DFT results

Ru substituting for V in A15 V3Pd [Pm-3n] (1 in 24) was studied in mBEEF (remark: doubtful: it includes the strain energy of another functional's geometry), where its substitution energy E_sub equals -0.36 eV.

Within PET-MAD-S 1.6 (machine-learned potential), Al2PN(010) surface [No. 8] (15.6-Å-thick slab) is found to have a surface energy of 0.97 J/m2.

Within HSE, V_Ge (q = 0) in Ti3Ta2Ge3 [No. 193] (relative to the pure elements, supercell of 32 atoms) (remark: doubtful: it includes the strain energy of another functional's geometry) is found to have a formation enthalpy of 3.79 eV.

Within mBEEF, V_Zn (q = 0) (site 1 of 2) in CaZnGe [No. 187] (supercell size: 36 atoms) (remark: doubtful: the average over energy may be far from the value at the Fermi level itself, and can even change the other way) is found to have an average DOS within approximately ±0.4 eV of the Fermi level of 0.275 states/eV per atom.